Computed values

According to r²SCAN, Cd5S2Se3 (1 0 0) in C2 (slab thickness = 14.2 Å) has an ionization energy of 5.97 eV. At the PBEsol level, CdAg2GeS4 (1 0 0) in I-42m (slab thickness = 11.2 Å) shows an ionization energy of 6.20 eV. At the HSE06 level, BiBaK (11-20) in P63/mmc (slab thickness = 12.1 Å) shows an ionization energy of 2.70 eV. According to LDA, an ultrathin sheet of In2S3 in Cmc21 (2 ML) has an ionization energy of 6.73 eV. At the rVV10 level, an ultrathin sheet of Mo2Nb2O11 in R-3m (2 ML) shows an ionization energy of 8.77 eV. According to r²SCAN, InSbTe4 (0 1 0) in C2/m (slab thickness = 4.3 Å) has an ionization energy of 4.30 eV. According to HSE06+D3, a sheet of CuAlTe2 in Pm (1 layer) (remark: doubtful) has an ionization energy of 5.14 eV. At the LDA level, Sc4YN5 (1 0 0) in I4/m (slab thickness = 10.8 Å) shows an ionization energy of 3.86 eV. According to HISS, CdCN2 (10-10) in R-3m (slab thickness = 6.1 Å) has an ionization energy of 6.27 eV. According to PBEsol, an ultrathin sheet of PtSnHfS6 has an ionization energy of 6.52 eV. According to PBEsol, Cd3MgSe3Te (11-20) in P3m1 (slab thickness = 10.9 Å) has an ionization energy of 5.53 eV. According to r2SCAN+D3(BJ), an ultrathin sheet of Pt2SnSe6 in P-31m (number of layers: 1) has an ionization energy of 6.12 eV. At the HISS level, the (11-20) surface of Sc2PAs in R-3m (7.5 Å film) shows an ionization energy of 4.43 eV. At the HSE06+D3(BJ) level, an ultrathin sheet of N2SI2 in P21/c (number of layers: 1) shows an ionization energy of 6.19 eV. According to AM05, Zn2Hg2CdTe5 (1 0 0) in C2 (slab thickness = 10.0 Å) has an ionization energy of 5.14 eV. According to HSE06, Si2CGe (1 0 0) in Fmm2 (slab thickness = 3.5 Å) has an ionization energy of 5.00 eV.